DFT results

| crystal | symmetry | system | theory | remark | result |
|---|---|---|---|---|---|
| O in bcc W (at the Σ13 (510)[001] STGB) | - | interstitial, 3.91 solute atoms per nm² | PBEsol + Landauer transport | the same calculation in r2SCAN missed its lab check on pure metals' clean boundaries; may not be converged | change in specific resistance relative to the clean grain boundary 0.619 fΩ m²; areal resistance 1.37 fΩ m²; 1 − T̄ (T̄ = mean electron transmission probability) 56.8 %; conductance per area from the Landauer formula 0.4137 ×10¹⁵ S/m² |
| near-interface O vacancy in SiO2/Si(001) | - | 5.9 Å into the amorphous SiO2 from interface 1, total charge 0, reaction: Si-Si + HCl → Si-Cl + H-Si | RPBE | one path at one site in one model; may include a change elsewhere in the stack; not checked against measurements | E_IS − E(site⁰) − E(HCl, gas) 1.21 eV; apparent reaction barrier measured from the isolated neutral site and gaseous HCl 3.26 eV; ΔE_FS vs. neutral site + HCl(g) 1.86 eV |
| wurtzite AlN | P63mc | Y on Al's site next to Zr on Al's site, charge 0, spin 1/2, about Cs symmetry, nucleus: Al with 4 N at 1.86 to 1.90 Å, 3.21 Å from the atom with the most spin, mean of 2 alike | hybrid DFT (HSE06) | - | N↑ − N↓ in the atom's Voronoi cell 0.007 electrons; integrated s spin density inside the atomic PAW sphere 0.002 electrons; PAW-sphere p spin population of the atom 0.002 electrons |
| near-interface O vacancy in SiO2/Ge(001) | - | 0.5 Å into the amorphous SiO2 from interface 1, total charge 0, reaction: Si-Ge + H2 → Si-H + H-Ge | HISS + transition-state theory with a kT/h prefactor | one path at one site in one model; an end point may not be fully relaxed; may include a change elsewhere in the stack; more than one step, with one saddle converged; not checked against measurements | log10 k_r (s⁻¹, ZPE-corrected, T = 125 °C) -10.6; log10 k_r (s⁻¹, ZPE-corrected, T = 400 °C) -0.8 |